Relaxed structures from a DFT study of SiH2Cl2 adsorbed on Si-terminated CoSi2(111) precovered with 0.7 iPr-dad per nm²

They can include metastable forms and reference structures, such as a clean host or a free molecule. Learned potentials proposed many of the starting structures, and made any amorphous part.

A slab (C8Cl2Co48H18N2Si97), relaxed in rev-vdW-DF2 with the first 72 atoms held:
175
Lattice="13.1029 0 0 -6.5515 11.3475 0 0 0 30" pbc="T T F"
Si 4.368 0 6
Si 10.919 0 6
Si 1.092 1.891 6
Si 7.643 1.891 6
Si -2.184 3.783 6
Si 4.368 3.783 6
Si 1.092 5.674 6
Si 7.643 5.674 6
Si -2.184 7.565 6
Si 4.368 7.565 6
Si -5.46 9.456 6
Si 1.092 9.456 6
Co 2.184 0 6.772
Co 8.735 0 6.772
Co -1.092 1.891 6.772
Co 5.46 1.891 6.772
Co 2.184 3.783 6.772
Co 8.735 3.783 6.772
Co -1.092 5.674 6.772
Co 5.459 5.674 6.772
Co -4.368 7.565 6.772
Co 2.184 7.565 6.772
Co -1.092 9.456 6.772
Co 5.459 9.456 6.772
Si 0 0 7.544
Si 6.551 0 7.544
Si 3.276 1.891 7.544
Si 9.827 1.891 7.544
Si 0 3.783 7.544
Si 6.551 3.783 7.544
Si -3.276 5.674 7.544
Si 3.276 5.674 7.544
Si 0 7.565 7.544
Si 6.551 7.565 7.544
Si -3.276 9.456 7.544
Si 3.276 9.456 7.544
Si 2.184 0 9.088
Si 8.735 0 9.088
Si -1.092 1.891 9.088
Si 5.46 1.891 9.088
Si 2.184 3.783 9.088
Si 8.735 3.783 9.088
Si -1.092 5.674 9.088
Si 5.459 5.674 9.088
Si -4.368 7.565 9.088
Si 2.184 7.565 9.088
Si -1.092 9.456 9.088
Si 5.459 9.456 9.088
Co 0 0 9.861
Co 6.551 0 9.861
Co 3.276 1.891 9.861
Co 9.827 1.891 9.861
Co 0 3.783 9.861
Co 6.551 3.783 9.861
Co -3.276 5.674 9.861
Co 3.276 5.674 9.861
Co 0 7.565 9.861
Co 6.551 7.565 9.861
Co -3.276 9.456 9.861
Co 3.276 9.456 9.861
Si 4.368 0 10.633
Si 10.919 0 10.633
Si 1.092 1.891 10.633
Si 7.643 1.891 10.633
Si -2.184 3.783 10.633
Si 4.368 3.783 10.633
Si 1.092 5.674 10.633
Si 7.643 5.674 10.633
Si -2.184 7.565 10.633
Si 4.368 7.565 10.633
Si -5.46 9.456 10.633
Si 1.092 9.456 10.633
Si 6.565 0.016 12.184
Si 3.27 1.89 12.178
Si 9.821 1.889 12.181
Si -0.016 3.783 12.188
Si 6.566 3.765 12.188
Si 3.271 5.671 12.18
Si 9.828 5.667 12.183
Si 6.564 7.545 12.186
Si 0.012 7.587 12.184
Si -3.279 9.455 12.179
Si 3.273 9.454 12.182
Si 6.53 11.345 12.186
Co 4.368 0 12.923
Co 1.086 1.888 12.925
Co 4.367 3.779 12.918
Co 1.086 5.68 12.93
Co -2.181 7.565 12.916
Co 4.371 7.558 12.921
Co 7.639 9.457 12.929
Co 7.668 1.892 13.005
Co 10.895 3.778 12.96
Co 7.66 5.647 12.956
Co 1.107 9.484 12.967
Co 4.338 11.342 12.956
Si 2.175 0.001 13.706
Si 5.459 1.888 13.691
Si 12.003 1.887 13.702
Si 2.178 3.78 13.7
Si -1.095 5.678 13.706
Si 5.463 5.66 13.695
Si -4.365 7.562 13.702
Si 2.187 7.568 13.705
Si 5.457 9.445 13.7
Si -1.088 9.463 13.692
Si 8.738 0.006 13.823
Si 8.738 3.782 13.813
Si 1.1 1.887 15.235
Si 4.35 3.782 15.222
Si 1.093 5.675 15.239
Si -2.185 7.58 15.217
Si 4.376 7.554 15.223
Si -5.454 9.465 15.239
Si -2.233 11.346 15.219
Si 7.665 1.891 15.318
Si 10.921 3.773 15.27
Si 7.656 5.658 15.272
Si 1.094 9.474 15.281
Si 4.368 11.316 15.263
Co 2.173 0.003 16.021
Co -1.081 1.88 15.994
Co 5.456 1.877 15.973
Co 2.185 3.779 16.004
Co -1.094 5.67 16.005
Co 5.456 5.676 15.992
Co 2.184 7.564 16.001
Co 8.725 7.579 16.001
Co 5.477 9.441 16.002
Co -1.102 9.456 15.985
Co 8.758 0.018 16.237
Co 8.748 3.8 16.209
Si 6.469 3.793 16.65
Si -3.249 5.771 16.648
Si -0.001 -0.001 16.7
Si 9.937 1.847 16.741
Si 3.283 1.895 16.697
Si 0.019 3.78 16.665
Si 3.275 5.668 16.678
Si -0.013 7.557 16.668
Si 6.55 7.561 16.697
Si 3.336 9.392 16.655
Si -3.274 9.455 16.696
Si -0.098 11.326 16.674
N 7.625 0.093 18.082
N 9.303 2.803 18.142
H -2.032 3.89 18.352
H 1.253 9.378 18.365
C 7.418 1.304 18.817
C 8.135 2.44 18.841
C 10.31 3.484 19.037
C 1.173 10.26 19.023
H 4.447 7.313 19.074
H 9.069 5.285 19.217
H -0.991 10.107 19.274
H 3.336 10.466 19.252
H 6.519 1.309 19.441
H 11.443 1.653 19.362
H 7.741 3.229 19.489
C 9.721 4.646 19.834
C 10.978 2.459 19.95
C -0.077 10.081 19.887
C 2.433 10.366 19.874
Cl 4.901 4.664 20.201
H -2.556 5.272 20.202
Cl 1.968 6.32 20.227
Si 4.02 6.528 20.258
H -0.028 9.094 20.372
H -1.335 2.948 20.54
H 2.534 9.462 20.493
H 2.378 11.236 20.547
H 10.25 2.018 20.647
H 9.148 4.304 20.709
H -0.149 10.838 20.682
H 4.387 7.16 21.549

A slab (C8Cl2Co48H18N2Si97), relaxed in rev-vdW-DF2 with the first 72 atoms held:
175
Lattice="13.1029 0 0 -6.5515 11.3475 0 0 0 30" pbc="T T F"
Si 4.368 0 6
Si 10.919 0 6
Si 1.092 1.891 6
Si 7.643 1.891 6
Si -2.184 3.783 6
Si 4.368 3.783 6
Si 1.092 5.674 6
Si 7.643 5.674 6
Si -2.184 7.565 6
Si 4.368 7.565 6
Si -5.46 9.456 6
Si 1.092 9.456 6
Co 2.184 0 6.772
Co 8.735 0 6.772
Co -1.092 1.891 6.772
Co 5.46 1.891 6.772
Co 2.184 3.783 6.772
Co 8.735 3.783 6.772
Co -1.092 5.674 6.772
Co 5.459 5.674 6.772
Co -4.368 7.565 6.772
Co 2.184 7.565 6.772
Co -1.092 9.456 6.772
Co 5.459 9.456 6.772
Si 0 0 7.544
Si 6.551 0 7.544
Si 3.276 1.891 7.544
Si 9.827 1.891 7.544
Si 0 3.783 7.544
Si 6.551 3.783 7.544
Si -3.276 5.674 7.544
Si 3.276 5.674 7.544
Si 0 7.565 7.544
Si 6.551 7.565 7.544
Si -3.276 9.456 7.544
Si 3.276 9.456 7.544
Si 2.184 0 9.088
Si 8.735 0 9.088
Si -1.092 1.891 9.088
Si 5.46 1.891 9.088
Si 2.184 3.783 9.088
Si 8.735 3.783 9.088
Si -1.092 5.674 9.088
Si 5.459 5.674 9.088
Si -4.368 7.565 9.088
Si 2.184 7.565 9.088
Si -1.092 9.456 9.088
Si 5.459 9.456 9.088
Co 0 0 9.861
Co 6.551 0 9.861
Co 3.276 1.891 9.861
Co 9.827 1.891 9.861
Co 0 3.783 9.861
Co 6.551 3.783 9.861
Co -3.276 5.674 9.861
Co 3.276 5.674 9.861
Co 0 7.565 9.861
Co 6.551 7.565 9.861
Co -3.276 9.456 9.861
Co 3.276 9.456 9.861
Si 4.368 0 10.633
Si 10.919 0 10.633
Si 1.092 1.891 10.633
Si 7.643 1.891 10.633
Si -2.184 3.783 10.633
Si 4.368 3.783 10.633
Si 1.092 5.674 10.633
Si 7.643 5.674 10.633
Si -2.184 7.565 10.633
Si 4.368 7.565 10.633
Si -5.46 9.456 10.633
Si 1.092 9.456 10.633
Si 6.565 0.016 12.184
Si 3.271 1.89 12.178
Si 9.822 1.889 12.181
Si -0.016 3.784 12.188
Si 6.566 3.765 12.188
Si 3.272 5.671 12.18
Si 9.828 5.667 12.183
Si 6.564 7.545 12.186
Si 0.012 7.587 12.184
Si -3.279 9.455 12.179
Si 3.273 9.454 12.182
Si 6.531 11.346 12.186
Co 4.368 0 12.923
Co 1.086 1.888 12.925
Co 4.367 3.779 12.918
Co 1.086 5.68 12.93
Co -2.181 7.565 12.916
Co 4.371 7.558 12.921
Co 7.64 9.457 12.929
Co 7.668 1.892 13.005
Co 10.895 3.778 12.96
Co 7.66 5.647 12.956
Co 1.108 9.484 12.967
Co 4.339 11.342 12.956
Si 2.175 0.001 13.706
Si 5.459 1.888 13.691
Si 12.003 1.887 13.702
Si 2.178 3.781 13.7
Si -1.095 5.678 13.706
Si 5.463 5.66 13.695
Si -4.364 7.562 13.702
Si 2.187 7.568 13.705
Si 5.457 9.445 13.7
Si -1.088 9.463 13.692
Si 8.739 0.006 13.823
Si 8.738 3.782 13.813
Si 1.1 1.887 15.236
Si 4.35 3.782 15.222
Si 1.094 5.675 15.239
Si -2.185 7.58 15.217
Si 4.376 7.554 15.223
Si -5.454 9.466 15.238
Si -2.233 11.346 15.219
Si 7.665 1.891 15.318
Si 10.921 3.773 15.27
Si 7.656 5.658 15.271
Si 1.094 9.474 15.281
Si 4.368 11.316 15.263
Co 2.174 0.003 16.021
Co -1.081 1.881 15.995
Co 5.456 1.877 15.973
Co 2.185 3.779 16.005
Co -1.094 5.67 16.004
Co 5.456 5.676 15.993
Co 2.184 7.565 16
Co 8.726 7.579 16
Co 5.477 9.442 16.001
Co -1.102 9.456 15.985
Co 8.758 0.019 16.237
Co 8.747 3.8 16.208
Si 6.469 3.793 16.649
Si -3.249 5.771 16.647
Si 0 0 16.7
Si 9.937 1.848 16.743
Si 3.283 1.895 16.697
Si 0.019 3.78 16.665
Si 3.275 5.668 16.678
Si -0.012 7.557 16.668
Si 6.551 7.561 16.696
Si 3.336 9.392 16.654
Si -3.273 9.455 16.696
Si -0.097 11.326 16.674
N 7.626 0.093 18.082
N 9.302 2.805 18.142
H -2.036 3.897 18.352
H 1.26 9.379 18.366
C 7.418 1.305 18.816
C 8.133 2.441 18.84
C 10.306 3.491 19.037
H 4.456 7.354 19.044
C 1.179 10.261 19.023
H 9.057 5.287 19.212
H 3.342 10.473 19.248
H -0.984 10.1 19.278
H 6.518 1.308 19.439
H 11.444 1.663 19.369
H 7.739 3.229 19.488
C 9.712 4.653 19.831
C -0.068 10.078 19.89
C 2.44 10.373 19.872
C 10.975 2.469 19.953
Cl 4.964 4.737 20.222
H -2.567 5.284 20.196
Cl 2 6.337 20.229
Si 4.049 6.585 20.245
H -0.014 9.092 20.376
H -1.34 2.963 20.543
H 2.543 9.471 20.494
H 2.384 11.244 20.542
H 10.247 2.028 20.651
H 9.14 4.311 20.707
H -0.143 10.836 20.683
H 4.41 7.249 21.522

A slab (C8Cl2Co48H18N2Si97), relaxed in rev-vdW-DF2 with the first 72 atoms held:
175
Lattice="13.1029 0 0 -6.5515 11.3475 0 0 0 30" pbc="T T F"
Si 4.368 0 6
Si 10.919 0 6
Si 1.092 1.891 6
Si 7.643 1.891 6
Si -2.184 3.783 6
Si 4.368 3.783 6
Si 1.092 5.674 6
Si 7.643 5.674 6
Si -2.184 7.565 6
Si 4.368 7.565 6
Si -5.46 9.456 6
Si 1.092 9.456 6
Co 2.184 0 6.772
Co 8.735 0 6.772
Co -1.092 1.891 6.772
Co 5.46 1.891 6.772
Co 2.184 3.783 6.772
Co 8.735 3.783 6.772
Co -1.092 5.674 6.772
Co 5.459 5.674 6.772
Co -4.368 7.565 6.772
Co 2.184 7.565 6.772
Co -1.092 9.456 6.772
Co 5.459 9.456 6.772
Si 0 0 7.544
Si 6.551 0 7.544
Si 3.276 1.891 7.544
Si 9.827 1.891 7.544
Si 0 3.783 7.544
Si 6.551 3.783 7.544
Si -3.276 5.674 7.544
Si 3.276 5.674 7.544
Si 0 7.565 7.544
Si 6.551 7.565 7.544
Si -3.276 9.456 7.544
Si 3.276 9.456 7.544
Si 2.184 0 9.088
Si 8.735 0 9.088
Si -1.092 1.891 9.088
Si 5.46 1.891 9.088
Si 2.184 3.783 9.088
Si 8.735 3.783 9.088
Si -1.092 5.674 9.088
Si 5.459 5.674 9.088
Si -4.368 7.565 9.088
Si 2.184 7.565 9.088
Si -1.092 9.456 9.088
Si 5.459 9.456 9.088
Co 0 0 9.861
Co 6.551 0 9.861
Co 3.276 1.891 9.861
Co 9.827 1.891 9.861
Co 0 3.783 9.861
Co 6.551 3.783 9.861
Co -3.276 5.674 9.861
Co 3.276 5.674 9.861
Co 0 7.565 9.861
Co 6.551 7.565 9.861
Co -3.276 9.456 9.861
Co 3.276 9.456 9.861
Si 4.368 0 10.633
Si 10.919 0 10.633
Si 1.092 1.891 10.633
Si 7.643 1.891 10.633
Si -2.184 3.783 10.633
Si 4.368 3.783 10.633
Si 1.092 5.674 10.633
Si 7.643 5.674 10.633
Si -2.184 7.565 10.633
Si 4.368 7.565 10.633
Si -5.46 9.456 10.633
Si 1.092 9.456 10.633
Si 6.56 0.017 12.185
Si 13.096 0.002 12.183
Si 3.253 1.89 12.186
Si 9.828 1.893 12.181
Si -0.023 3.777 12.189
Si 6.552 3.784 12.183
Si 3.278 5.677 12.18
Si 9.834 5.652 12.184
Si 6.563 7.543 12.186
Si 0.004 7.568 12.177
Si -3.276 9.459 12.179
Si 3.286 9.469 12.187
Co 4.371 0.003 12.93
Co 4.362 3.781 12.923
Co 1.091 5.675 12.918
Co -2.182 7.565 12.92
Co 4.376 7.566 12.931
Co 1.093 9.461 12.925
Co 7.641 9.454 12.916
Co 10.926 0.021 12.961
Co 1.061 1.89 12.957
Co 7.654 1.916 12.958
Co 10.906 3.759 13.002
Co 7.659 5.646 12.967
Si 8.736 0.006 13.706
Si 5.452 1.897 13.704
Si 2.172 3.784 13.696
Si -1.093 5.675 13.686
Si 5.461 5.668 13.708
Si -4.362 7.559 13.688
Si 2.186 7.569 13.702
Si -1.085 9.463 13.707
Si 5.464 9.456 13.706
Si -4.372 11.345 13.701
Si 12.008 1.888 13.812
Si 8.739 3.776 13.822
Si 4.355 3.78 15.225
Si 1.099 5.687 15.222
Si -2.162 7.606 15.216
Si 4.368 7.562 15.24
Si -5.445 9.449 15.218
Si 1.086 9.447 15.235
Si -2.178 11.335 15.238
Si 10.909 0.001 15.27
Si 1.071 1.888 15.272
Si 7.614 1.903 15.264
Si 10.906 3.76 15.315
Si 7.657 5.662 15.281
Co 2.202 0 16
Co 5.438 1.878 16.006
Co 2.187 3.781 15.995
Co -1.104 5.678 15.965
Co 5.46 5.672 16.006
Co -4.362 7.571 15.98
Co 2.181 7.558 16.008
Co -1.084 9.458 16.02
Co 5.458 9.457 16.006
Co 2.167 11.337 15.999
Co 12.017 1.869 16.209
Co 8.738 3.749 16.237
Si 0.051 3.847 16.65
Si -6.481 11.276 16.642
Si 9.733 1.814 16.743
Si 3.274 1.895 16.699
Si 6.463 3.759 16.656
Si 3.275 5.667 16.682
Si -3.245 5.767 16.671
Si -0.002 7.553 16.693
Si 6.553 7.578 16.667
Si 3.263 9.436 16.666
Si -3.277 9.454 16.693
Si -0.004 11.344 16.706
N 10.884 1.888 18.14
N 9.369 4.692 18.076
H 7.494 5.566 18.357
H 4.395 11.161 18.353
C 11.15 3.083 18.838
C 10.521 4.268 18.813
C 10.977 0.678 19.036
C 8.296 5.194 19.016
H 0.054 0.864 19.209
H 7.422 3.206 19.24
H -3.859 7.146 19.268
H 8.826 0.6 19.371
H -2.134 5.046 19.44
H -1.073 3.034 19.486
H 3.392 7.023 19.587
C 12.281 0.612 19.829
C 7.755 4.05 19.865
C 8.764 6.367 19.88
C 9.759 0.611 19.955
Cl 0.814 5.768 20.02
Cl 3.799 4.214 20.195
H 5.867 10.931 20.194
H 7.885 6.819 20.364
H 6.893 4.398 20.452
Si 2.81 5.994 20.483
H 9.737 1.468 20.646
H 8.525 3.683 20.561
H 3.245 11.035 20.553
H 12.27 1.278 20.705
H 9.455 6.053 20.676
H 2.905 6.342 21.922

A slab (C8Cl2Co48H18N2Si97), relaxed in rev-vdW-DF2 with the first 72 atoms held:
175
Lattice="13.1029 0 0 -6.5515 11.3475 0 0 0 30" pbc="T T F"
Si 4.368 0 6
Si 10.919 0 6
Si 1.092 1.891 6
Si 7.643 1.891 6
Si -2.184 3.783 6
Si 4.368 3.783 6
Si 1.092 5.674 6
Si 7.643 5.674 6
Si -2.184 7.565 6
Si 4.368 7.565 6
Si -5.46 9.456 6
Si 1.092 9.456 6
Co 2.184 0 6.772
Co 8.735 0 6.772
Co -1.092 1.891 6.772
Co 5.46 1.891 6.772
Co 2.184 3.783 6.772
Co 8.735 3.783 6.772
Co -1.092 5.674 6.772
Co 5.459 5.674 6.772
Co -4.368 7.565 6.772
Co 2.184 7.565 6.772
Co -1.092 9.456 6.772
Co 5.459 9.456 6.772
Si 0 0 7.544
Si 6.551 0 7.544
Si 3.276 1.891 7.544
Si 9.827 1.891 7.544
Si 0 3.783 7.544
Si 6.551 3.783 7.544
Si -3.276 5.674 7.544
Si 3.276 5.674 7.544
Si 0 7.565 7.544
Si 6.551 7.565 7.544
Si -3.276 9.456 7.544
Si 3.276 9.456 7.544
Si 2.184 0 9.088
Si 8.735 0 9.088
Si -1.092 1.891 9.088
Si 5.46 1.891 9.088
Si 2.184 3.783 9.088
Si 8.735 3.783 9.088
Si -1.092 5.674 9.088
Si 5.459 5.674 9.088
Si -4.368 7.565 9.088
Si 2.184 7.565 9.088
Si -1.092 9.456 9.088
Si 5.459 9.456 9.088
Co 0 0 9.861
Co 6.551 0 9.861
Co 3.276 1.891 9.861
Co 9.827 1.891 9.861
Co 0 3.783 9.861
Co 6.551 3.783 9.861
Co -3.276 5.674 9.861
Co 3.276 5.674 9.861
Co 0 7.565 9.861
Co 6.551 7.565 9.861
Co -3.276 9.456 9.861
Co 3.276 9.456 9.861
Si 4.368 0 10.633
Si 10.919 0 10.633
Si 1.092 1.891 10.633
Si 7.643 1.891 10.633
Si -2.184 3.783 10.633
Si 4.368 3.783 10.633
Si 1.092 5.674 10.633
Si 7.643 5.674 10.633
Si -2.184 7.565 10.633
Si 4.368 7.565 10.633
Si -5.46 9.456 10.633
Si 1.092 9.456 10.633
Si 0.013 0.017 12.184
Si 3.269 1.888 12.181
Si 9.823 1.891 12.178
Si 0.014 3.765 12.188
Si 6.535 3.783 12.187
Si 3.275 5.667 12.183
Si 9.824 5.67 12.18
Si 0.012 7.545 12.187
Si 6.563 7.587 12.184
Si -3.278 9.453 12.182
Si 3.272 9.457 12.179
Si -0.02 11.346 12.186
Co 10.92 0.001 12.924
Co 7.639 1.889 12.925
Co 10.919 3.779 12.921
Co 7.638 5.679 12.929
Co -2.18 7.556 12.922
Co 4.368 7.566 12.915
Co 1.088 9.457 12.929
Co 1.116 1.892 13.006
Co 4.342 3.777 12.958
Co 1.107 5.646 12.958
Co -5.444 9.484 12.966
Co -2.213 11.342 12.955
Si 8.727 0.001 13.706
Si 5.452 1.887 13.7
Si 12.01 1.889 13.695
Si 8.73 3.782 13.702
Si -1.088 5.66 13.701
Si 5.455 5.678 13.699
Si -4.365 7.568 13.704
Si 2.186 7.561 13.703
Si -1.094 9.445 13.698
Si 5.463 9.463 13.691
Si 2.187 0.006 13.822
Si 2.186 3.781 13.814
Si 10.87 -0.001 15.22
Si 7.655 1.889 15.235
Si 10.903 3.782 15.225
Si 7.644 5.675 15.238
Si -2.175 7.552 15.224
Si 4.362 7.581 15.215
Si 1.098 9.466 15.238
Si 1.114 1.89 15.32
Si 4.368 3.772 15.267
Si 1.104 5.655 15.275
Si -5.459 9.474 15.279
Si -2.182 11.316 15.261
Co 8.725 0.003 16.02
Co 5.473 1.881 15.991
Co 12.008 1.877 15.978
Co 8.739 3.785 16.01
Co -1.095 5.675 16.002
Co 5.454 5.671 15.993
Co 2.171 7.578 16.002
Co 8.733 7.565 16
Co -1.074 9.442 15.999
Co 5.447 9.456 15.984
Co 2.209 0.015 16.235
Co 2.198 3.797 16.209
Si 3.303 5.77 16.648
Si 3.388 1.845 16.738
Si 9.833 1.895 16.695
Si -0.081 3.792 16.659
Si 6.569 3.782 16.656
Si -3.274 5.678 16.685
Si -0.005 7.562 16.7
Si 6.537 7.557 16.66
Si -3.213 9.389 16.651
Si 3.276 9.454 16.696
Si 0 11.346 16.698
Si 6.455 11.325 16.675
N 1.081 0.081 18.08
N 2.763 2.795 18.145
H 4.53 3.886 18.348
H -5.295 9.363 18.343
C 0.886 1.286 18.826
C 1.601 2.422 18.852
C 3.772 3.478 19.036
C -5.369 10.238 19.01
H 2.529 5.276 19.224
H -3.21 10.47 19.231
H 5.57 10.083 19.267
H 4.92 1.654 19.355
H -0.005 1.284 19.462
H 1.214 3.204 19.511
H 9.48 3.92 19.574
C 3.185 4.638 19.838
C 4.447 2.454 19.946
C 6.486 10.05 19.876
C -4.106 10.329 19.857
Cl 7.206 5.674 19.976
H 4.012 5.265 20.203
Cl -2.665 6.567 20.281
H 6.537 9.058 20.349
H -3.977 9.399 20.43
H 5.231 2.949 20.539
Si 9.095 5.022 20.487
H 3.721 2.003 20.64
H -4.168 11.17 20.564
H 2.618 4.293 20.716
H 6.417 10.798 20.68
H 9.067 4.63 21.918
